Crystal	Space group	Case	Functional	Theoretical E_g [eV]
Cu4As6N12O	I-43m, #217	under 12 GPa	PBEsol+DMFT	3.0
Y2C3N6	C2/m	+2% uniaxial strain along [010], other dimensions held	TM	2.4